r2SCAN run on Zr3O [P63/mmc] finished: formation energy per atom = -1.4 eV per atom
r2SCAN run on Zn2Mn [P6/mmm] finished: formation energy per atom = -0.1 eV per atom
r2SCAN run on ScSi3 [Cmcm] finished: formation energy per atom = -0.2 eV per atom
r2SCAN run on PaFeO4 [I41/amd] finished: formation energy per atom = -2.9 eV per atom
r2SCAN run on RhBa3Se5 [P-62c] finished: formation energy per atom = -1.7 eV per atom
r2SCAN+U run on TlFeO(CO3) [P63] finished: formation energy per atom = -1.5 eV per atom
r2SCAN+rVV10 run on CuRhRaH6 [C2/m] finished: formation energy per atom = -0.4 eV per atom
r2SCAN+rVV10 run on Zr3P4S14 [C2/m] finished: formation energy per atom = -0.8 eV per atom
r2SCAN run on Ti2SiN4 [Pmma] finished: formation energy per atom = -1.5 eV per atom
r2SCAN+rVV10 run on La2SbO5 [P21] finished: formation energy per atom = -2.9 eV per atom
r2SCAN+rVV10 run on ZrZnBi2O6 [P21/c] finished: formation energy per atom = -2.1 eV per atom
r2SCAN run on Pt2Si3 [Pnma] finished: formation energy per atom = -0.3 eV per atom
r2SCAN run on Li2CuF6 [P42/mnm] finished: formation energy per atom = -2.2 eV per atom
r2SCAN run on AlGeO3 [P-31m] finished: formation energy per atom = -2.5 eV per atom
r2SCAN+U run on MnCaSi2O6 [C2/c] finished: formation energy per atom = -3.0 eV per atom; vs expt.: formation enthalpy -2947.2 kJ/mol, or -3.0546 eV/atom (clinopyroxene, 298 K)
r2SCAN run on TaCa2Te4 [Pbam] finished: formation energy per atom = -1.1 eV per atom
r2SCAN run on Na4MoO4 [Cmcm] finished: formation energy per atom = -1.7 eV per atom
r2SCAN run on TiHfScMgO6 [R3] finished: formation energy per atom = -3.4 eV per atom
r2SCAN run on Ru7C [R-3m] finished: formation energy per atom = 0.1 eV per atom
r2SCAN run on V2WMo [F-43m] finished: formation energy per atom = -0.1 eV per atom
r2SCAN run on IrAl2O5 [P-3m1] finished: formation energy per atom = -2.1 eV per atom
r2SCAN run on RuMg6O8 [Fm-3m] finished: formation energy per atom = -2.6 eV per atom
r2SCAN run on ordered Sn0.125Ge0.875P2 [Pm] finished: formation energy per atom = 0.0 eV per atom
r2SCAN+rVV10 run on Sn2Pb2AuRb2Cs [Pmmn] finished: formation energy per atom = -0.4 eV per atom
r2SCAN run on ordered In0.4Al0.6N [P21] finished: formation energy per atom = -1.0 eV per atom
r2SCAN+rVV10 run on GaInS [P-3m1] finished: formation energy per atom = -0.4 eV per atom
r2SCAN run on V2Hf6Sr4Ba3Sb2O17 [I4/mmm] finished: formation energy per atom = -3.1 eV per atom
r2SCAN run on FeF4 [P21/c] finished: formation energy per atom = -2.2 eV per atom
r2SCAN+rVV10 run on Ru2OBr2Cl4 [C2/m] finished: formation energy per atom = -0.7 eV per atom
r2SCAN run on Ti4N [Cmce] finished: formation energy per atom = -0.9 eV per atom
r2SCAN run on FeNbTe [F-43m] finished: formation energy per atom = 0.1 eV per atom
r2SCAN run on AlLiH4 [Pnma] finished: formation energy per atom = -0.2 eV per atom; vs expt.: AlLiH4 (P21/c): formation enthalpy -116.3 kJ/mol, or -0.2009 eV/atom (298.15 K)